compound  space group  method  theoretical energy gap [eV]  observed
NaAg$_2$SbO$_4$  P4$_1$22  r2SCAN meta-GGA  0.64  -
Li$_2$ZnGaAlS$_5$  P2$_1$  r²SCAN+rVV10  3.41  -
Li$_2$YSiN$_3$  C2/m  HSE06 hybrid DFT  3.58  -
Rb2SiTe3  C2/m  HSE06 hybrid DFT  1.55  -
Lu$_{15}$MgTi$_7$TaO$_{40}$  P1  r²SCANh  4.30  -
Mg$_2$CdTe$_3$  Pnnm  HSE06 hybrid DFT  2.66  -
NaTa(BO$_3$)$_2$  R-3  HSE06 hybrid DFT  5.70  -
cadmium selenide  Fm-3m  r²SCAN+rVV10  0.00  CdSe (phase not stated): band gap 1.7 eV (n-type electrode)
TlInF$_4$  C2/c  r2SCAN meta-GGA  3.36  -
Zn3GaAl5Se10S2  C2  HSE06 hybrid DFT  2.84  -
LiBaCuSiTe$_4$  I-4  HSE06 hybrid DFT  1.29  -
boron nitride  R3m  HSE06 hybrid DFT  7.14  BN (hexagonal, P63/mmc): band gap 6.0 eV (direct)